Computed values

At the r²SCAN+rVV10//rev-vdW-DF2 level, the reaction H2* + O* → OH* + H* on Si-terminated Mo3Si(110) precovered with 14.8 Si per nm² (1.35 nm² cell) (remark: the same calculation in rev-vdW-DF2 missed its lab check on clean surfaces' barriers; the surface itself rearranges; the layer has a lower arrangement that the search missed; the barrier may be too high, as the path starts above the reactants' lowest state; a lower path, on which other bonds change too, may exist) shows an activation barrier from the separately adsorbed reactants of 2.03 eV and a reverse activation barrier from the separately adsorbed products of 1.41 eV. At the RPBE//rev-vdW-DF2 level, the reaction Al(CH3CH(CH2)CH3)3* + Ni(tmeda)Cl2* → Al(CH3CH(CH2)CH3)3Cl* + Ni(tmeda)Cl* on Al-terminated Ni2Al3(10-11) (tmeda: tetramethylethylenediamine) (remark: the barrier may be far too high, as the path may not begin at the reactant's lowest pose; only an estimate, as no saddle converged) shows an activation barrier from the separately adsorbed reactants of 0.45 eV. At the rev-vdW-DF2 level, the reaction Co(acac)2* + H* → Co(acac)* + Hacac* on Co/Si-terminated CoSi2(110) (Hacac: acetylacetone (enol), acac: acetylacetonate) (remark: this method missed its lab check; a lower path, on which other bonds change too, may exist; only an estimate, as no saddle converged) shows an activation barrier from the separately adsorbed reactants of 2.12 eV. At the RPBE//rev-vdW-DF2 level, the surface reaction NH$_{3}$* + O* → NH$_{2}$* + OH* on an Al/Cu-terminated η2-CuAl(001) slab in the b < c < a axis setting (remark: a lower minimum lies just before the saddle) shows an activation barrier from the separately adsorbed reactants of 0.05 eV. At the r²SCAN+rVV10//rev-vdW-DF2 level, cyclo[CCCH$_{2}$CH$_{2}$CCCHCH](ads) + O(ads) → cyclo[CCCH$_{2}$CHCCCHCH](ads) + OH(ads) on Ir(100) (remark: the same calculation in rev-vdW-DF2 missed its lab check) shows an activation barrier from the separately adsorbed reactants of 1.20 eV. At the optB88-vdW//rev-vdW-DF2 level, the reaction RuF* + H* → Ru* + HF* on Al/Ru-terminated RuAl(110) (remark: the same calculation in rev-vdW-DF2 missed its lab check; the saddle is only one stage's, and another may be higher; DFT didn't follow the whole path) shows an activation barrier from the separately adsorbed reactants of 1.68 eV. At the r²SCAN+rVV10//rev-vdW-DF2 level, the step MoOCl$_{4}$* + Al* → MoOCl$_{3}$* + AlCl* on Mo(321) with a preadsorbed Al coverage of 5.4 nm⁻² (1.11 nm² cell) (remark: the same calculation in rev-vdW-DF2 missed its lab check on clean surfaces' barriers; an adsorbed state may be short-lived; it may split as it lands; only an estimate, as no saddle converged) shows an activation barrier from the separately adsorbed reactants of 0.43 eV. At the optB88-vdW//rev-vdW-DF2 level, the reaction Al(CH3)2ClI* + ZrI3* → Zr(CH3)I3* + Al(CH3)ClI* on Al-terminated D023-ZrAl3(110) (remark: the same calculation in rev-vdW-DF2 missed its lab check; the barrier may be too low, as DFT didn't follow the whole path) shows an activation barrier from the separately adsorbed reactants of 0.94 eV. According to RPBE//rev-vdW-DF2, the reaction Ru(EtCp)(dmpd)* + O* → Ru(EtCp)* + CH3C(CH2)CHC(CH3)CH2O* on Ru(0001) precovered with 5.0 O per nm² (1.59 nm² cell, dmpd: 2,4-dimethylpentadienyl) (remark: the path may rise further; only an estimate, as no saddle converged) has an activation barrier from the separately adsorbed reactants of 2.40 eV. According to RPBE//rev-vdW-DF2, the elementary step Al(CH$_{3}$)$_{3}$* + Ti(CH$_{3}$)Cl$_{3}$* → Al(CH$_{3}$)$_{3}$Cl* + Ti(CH$_{3}$)Cl$_{2}$* on Al-terminated Al$_{3}$Ti(110) (remark: the program warned about an electronic state; only an estimate, as no saddle converged; further bonds break past the saddle) has an activation barrier from the separately adsorbed reactants of 1.39 eV. According to optB88-vdW//rev-vdW-DF2, the reaction Ni(acac)* + H* → Ni* + Hacac* on Al-terminated NiAl(100) (Hacac: acetylacetone (enol), acac: acetylacetonate) (remark: the same calculation in rev-vdW-DF2 missed its lab check; the saddle is only one stage's, and another may be higher; DFT didn't follow the whole path; an earlier saddle may be higher) has an activation barrier from the separately adsorbed reactants of 1.93 eV. According to rev-vdW-DF2, the reaction Rh(EtCp)(cod)* + O* → Rh(cyclo[CH2CH2CHCHCH2CHCHCH])(EtCp)* + OH* on Rh(100) (cod: 1,5-cyclooctadiene) (remark: this method missed its lab check; an adsorbed state has a lower form, perhaps behind a barrier; a lower path, on which other bonds change too, may exist) has an activation barrier from the separately adsorbed reactants of 1.48 eV. At the optB88-vdW//rev-vdW-DF2 level, the reaction TiBr4* + SiI3* → TiBr3* + SiBrI3* on Si-terminated TiSi(210) (axes b < c < a) (remark: the same calculation in rev-vdW-DF2 missed its lab check; an adsorbate has partly split; close to its periodic image, so may depend on the cell's size) shows an activation barrier from the separately adsorbed reactants of 1.12 eV. At the r²SCAN+rVV10//rev-vdW-DF2 level, the reaction dmap* + HI* → Hdmap* + I* on Cu(111) (Hdmap: 1-dimethylamino-2-propanol, dmap: 1-dimethylamino-2-propoxide) (remark: the same calculation in rev-vdW-DF2 missed its lab check; a lower path, on which other bonds change too, may exist) shows an activation barrier from the separately adsorbed reactants of 0.47 eV.